{"compound": "zinc-blende GaAs", "system": "Zn(Ga) defect, charge state -1", "method": "r²SCAN", "nearest-neighbor Zn–As distance (4 As atoms) [Å]": 2.44, "force constant k of the Zn–As stretch (4 nearest As atoms) [eV/Å²]": 4.8}
{"compound": "gas-phase reaction Si(iPr)F3 → SiHF3 + propene", "method": "transition-state theory on ωB97M-V//PBE0-D3(BJ)", "remark": "not checked against measurements", "log10 of the first-order rate coefficient at the high-pressure limit, in s⁻¹, at 200 °C": -25.5, "log10 of the first-order rate coefficient at the high-pressure limit, in s⁻¹, at 300 °C": -18.7, "log10 of the first-order rate coefficient at the high-pressure limit, in s⁻¹, at 400 °C": -14.0}
{"compound": "cleavage of free TiFCl2⁺ into TiFCl and Cl with the charge retained on the Cl fragment", "method": "ωB97M-V//ωB97X-D3(BJ)", "remark": "not checked against measurements", "D(0 K) [eV]": 8.30}
{"compound": "hydroxylated (0001) surface of α-Al2O3 with a bridging OH coverage of 15.3 per nm²", "system": "ordered monolayer of the aminosilane C22H49NSi (O-H* + R-SiMe2(NMe2) → O-SiMe2R* + HNMe2, R = octadecyl), molecules packed at 2.04 per nm², 2 to a cell", "method": "r2SCAN+rVV10 on rev-vdW-DF2 geometries", "remark": "not checked against measurements", "monolayer formation energy per molecule from the uncoated substrate and the vapor (negative values favorable) [eV]": -1.55}